Simulation summary

compound, case, theory, remark, result
BaTiO₃-based perovskite alloy with 3 Nd on the Ba sublattice and 3 Al on the Ti sublattice per 8 formula units, "1 SQS cell, unstressed, sp. gr. P1, apc ≤ bpc ≤ cpc, monodomain, 0 K, const. strain", DFT-LDA, "the same calculation in r2SCAN+rVV10 missed its lab check; functionals disagree over twofold along one direction; the cell is polar, so this may be a frozen ferroelectric's response", lowest principal static permittivity 52.2; middle principal static permittivity 113; highest principal static permittivity 146
"TiO₂:Gd,H (rutile, 1 Gd_Ti + 1 H_i in 16 f.u.)", "energetically most favorable arrangement found, no external stress, P1 space group, axes of the rutile parent cell with a ≤ b, single-domain fixed-cell response at 0 K", r²SCAN+rVV10 with PBEsol's Born charges and ε∞, "this method missed its lab check; the rutile cell can't hold a distortion that may lower it; the cell is polar, so this may be a frozen ferroelectric's response; undoped rutile TiO2 comes out much too soft", lowest principal static permittivity 123; middle principal static permittivity 178; highest principal static permittivity 219
Ruddlesden-Popper Sr5Ti4O13 with 4 Ba for Sr in 2 formula units, "lowest arrangement found, stress-free, space group Fmm2, the ideal Ruddlesden-Popper cell's axes a ≤ b, single domain at 0 K and fixed strain", r²SCAN+rVV10 with PBEsol's Born charges and ε∞, "this method missed its lab check; functionals disagree on how polar it is; the cell is polar, so this may be a frozen ferroelectric's response", lowest principal static permittivity 57.3; middle principal static permittivity 180; highest principal static permittivity 255
SrTiO₃-based perovskite alloy with 2 Nd on the Sr sublattice and 2 Al on the Ti sublattice per 8 formula units, "single special quasi-random structure, zero-stress relaxed, space group Cm (No. 8), pseudocubic axes with a ≤ b ≤ c, monodomain, 0 K, constant-strain conditions", GGA-PBEsol, "the same calculation in r2SCAN+rVV10 missed its lab check; functionals disagree on whether it's polar; the cell is polar, so this may be a frozen ferroelectric's response; omits the quantum motion that keeps real SrTiO3 non-polar", lowest principal static permittivity 100; middle principal static permittivity 145; highest principal static permittivity 188
rutile TiO2 with 1 Zn for Ti and 1 W for Ti in 16 formula units, "lowest arrangement found, stress-free, space group Fmm2, the ideal rutile cell's axes a ≤ b, single domain at 0 K and fixed strain", GGA-PBEsol, "the same calculation in r2SCAN+rVV10 missed its lab check; a very soft mode makes the permittivity uncertain along one axis; functionals disagree over twofold along one direction; the cell is polar, so this may be a frozen ferroelectric's response; its symmetry isn't settled; undoped rutile TiO2 comes out much too soft", lowest principal static permittivity 453; middle principal static permittivity 630; lower bound on the highest principal static permittivity 1500
perovskite-structured KTaO₃, "(111) orientation, film under +2% biaxial strain, in Cm, with pseudocubic a ≤ b ≤ c, single domain, 0 K, constant-strain (clamped)", DFT-LDA, "the same calculation in r2SCAN+rVV10 missed its lab check; functionals disagree over twofold along one direction; functionals disagree on how polar it is; the cell is polar, so this may be a frozen ferroelectric's response; the soft mode is very sensitive to the pseudopotentials", lowest principal static permittivity 350; middle principal static permittivity 1200; highest principal static permittivity 1560
"Sc-substituted BaZrO₃ perovskite (2 Sc replacing Zr, 1 O vacancy, 8-f.u. cell)", "lowest-energy configuration found, zero stress, SG P4/mmm, pseudocubic a ≤ b ≤ c, single-domain, 0 K, strain held fixed", r²SCAN+rVV10 with PBEsol's Born charges and ε∞, this method missed its lab check; functionals disagree on whether it's polar; its symmetry isn't settled, lowest principal static permittivity 40.4; middle principal static permittivity 40.4; highest principal static permittivity 42.9
"Mg-substituted SrZrO₃ perovskite (1 Mg replacing Zr, 1 O vacancy, 8-f.u. cell)", "most favorable arrangement found, cell and ions relaxed, space group P1, pseudo-cubic axes with a ≤ b ≤ c, monodomain fixed-strain response at 0 K", DFT-LDA, the same calculation in r2SCAN+rVV10 missed its lab check, lowest principal static permittivity 24.0; middle principal static permittivity 27.2; highest principal static permittivity 32.3